According to MACE-MPA-0 (machine-learned potential), BaMnWO6 (P312) has a lowest zone-centre optic mode frequency (negative when imaginary) of 87.42 cm^-1.